Calculated properties

Ca4TeSF4 (Cmmm); WC (remark: doubtful: it includes the strain energy of another functional's geometry); energy of mixing from Ca2TeF2 and Ca2SF2 in the I4/mmm structure: 22.25 meV/atom